[HSE06-D3(BJ)//r2SCAN+rVV10] a-SiO2, surface OH number density = 4.1 per nm², etch step (*O)2SiF2 + HF(g) + HF(g) → (*O)SiF3 + *OH + HF(g) (HF breaking the Si-O back bond, with a second HF as the proton's relay; once the site has reacted with 1 HF), at a site where one Si atom starts bonded to F at 1.57, F at 1.57, O at 1.61, O at 1.61 Å, 1.45 nm² cell (remark: not checked against measurements; one patch of a glass that a learned potential made; one site of one small amorphous model; the surface is metastable, as it has a lower form): coadsorption energy of the two molecules before reaction (negative = bound) = -1.17 eV, reaction energy from the separated reactants to the separated products = -0.50 eV, best-site net reaction energy including product desorption, relative to the separated reactants = -0.56 eV, reaction energy to the adsorbed products, referenced to the separated reactants, excluding desorption = -0.82 eV, product desorption energy = 0.32 eV